Simulation summary

| Crystal | Symmetry | Theory | Remark | Result |
|---|---|---|---|---|
| BiZnO3 | P-1 | r²SCAN | - | mean atomic volume 12.5 Å^3/atom |
| HfRh5 | Cmmm | r²SCAN | metallic, and in good metals electrons carry most of the heat | B/G ratio 1.99; longitudinal acoustic velocity 5.63 km s⁻¹; vt 3.09 km s⁻¹; average speed of sound 3.44 km s⁻¹; Debye temperature θD 419 K; theoretical minimum κL 1.1 W m-1 K-1 |
| BaTiTe3 | C2221, no. 20 | r2SCAN+rVV10 | - | DOS at the Fermi level (SOC included) 0.17 per eV per atom |
| Ba2PtAs3 | Fmmm, no. 69 | r2SCAN+rVV10 | - | ⟨q_Bader⟩(Ba) 1.33 e; ⟨q_Bader⟩(Pt) -0.87 e; ⟨q_Bader⟩(As) -0.60 e |
| Bi3O4F | C2/m, no. 12 | r2SCAN+rVV10 | - | E_f -1.49 eV/atom |
| Ti2AuAl | P4/mmm, no. 123 | r²SCAN | - | width of the hyperbolic frequency range 0.00 eV; interband ε2 averaged over 800–2500 nm 29 |
| BaZn2V2O8 | P-3 | r²SCAN | - | elastic constant C11 104 GPa; elastic constant C12 61.2 GPa; elastic constant C13 57.5 GPa; elastic constant C33 92.6 GPa; elastic constant C44 21.0 GPa; elastic constant C14 6.2 GPa |
| PuBr2 | P-3m1, no. 164 | r2SCAN+rVV10 | - | magnetization 0.77 T; Fermi-level spin polarization 100 % |